First-principles data

At the PBEsol+SOC level, a N substitutional on S (N_S) in K₂Li₂SSe (P4mm) (1 out of 4) shows a net μ_spin per cell of 0.999 μB, a maximum local spin moment of 0.520 μB and a maximum magnitude of the site-projected orbital moment of 0.001 μB.
According to LDA, Mn substituting for Al (site 2 of 3) in Ga4Al3N7 (Cm) (11.1% Mn) has a net μ_spin per cell of 4 μB and a maximum local spin moment of 3.694 μB.
According to r2SCAN, NbVP (P31m) has a density of electronic states g(E) within roughly 0.4 eV on either side of the Fermi level of 0.607 states/eV per atom.
According to r2SCAN, a Zr substitutional on Nb (Zr_Nb) in Ti₃Nb₂Ru₅ (P1̄) (1 out of 6) has a ΔE_sub of -0.8 eV.